1. zinc-blende AlAs (No. 216), point defect C_Al, charge state -1: r²SCAN interatomic separation r(C-As) for the 4 As atoms closest to C 2.23 Å, longitudinal force constant ΦL(C–As) for the 4 As atoms nearest to C 2.6 eV/Å²
2. ZB GaAs, point defect C_Ga, charge state -1: HSE (remark: from a small supercell, whose images affect the defect strongly) interatomic separation r(C-As) for the 4 As atoms closest to C 2.18 Å
3. cubic InAs (No. 216), point defect C_In, charge state +1: r²SCAN interatomic separation r(C-As) for the 4 As atoms closest to C 2.12 Å